Computed values

Calculations on In5Sb4Bi (No. 160) with PBEsol (remark: without LO-TO splitting) yield a highest optical phonon frequency at Γ of 176 cm^-1.
Calculations on Hf2ZrSi3N8 (No. 1) (under biaxial strain of +1% in the (010) plane) with optB88-vdW (remark: doubtful) yield a conduction-band effective mass of 1.05 m_e.
Calculations on rock-salt GeC (Fm-3m) with LDA yield an E_f of 1.29 eV atom⁻¹.
Calculations on IrPtO4 (No. 65) with SevenNet-0 (machine-learned potential) yield a minimum optical phonon frequency ω_min at the Γ point (imaginary modes negative) of 108.3 cm^-1.
Calculations on HfZrN (No. 65) (-1% uniaxial strain parallel to [010]) with PBEsol yield a calculated energy band gap of 0.00 eV.
Calculations on FePtPdNi (No. 47) with PBEsol yield an E_f of -0.12 eV atom⁻¹.
With PBE, we obtain for lithium scandium tetrafluoride (No. 166) (+3% [0001]/[1-100] shear strain) a calculated lowest direct bandgap of 5.937 eV.
With PBEsol, we obtain for ScVAlAs (No. 6) (+3.38% [100]/[010] shear strain) a DOS near EF (about ±0.2 eV) of 0.492 states/eV per atom, an energy relative to the unstrained structure of 3.420 meV atom⁻¹ and a τ of 1.974 GPa.
Calculations on beta-tin Si (I41/amd) (+1.5% uniaxial strain along [110]) with PBE yield a calculated energy band gap of 0.00 eV. In experiments on unstrained Si (α), the band gap is 1.1 eV.
Calculations on Mg2HfZrO6 (No. 225) with PBEsol yield a cell volume per atom of 13.4 Å³/atom.
Calculations on MnFe (No. 187) with r2SCAN yield a cell volume per atom of 10.1 Å³/atom.
With rev-vdW-DF2, we obtain for IrNiGeSi (No. 6) a cell volume per atom of 14.1 Å³/atom.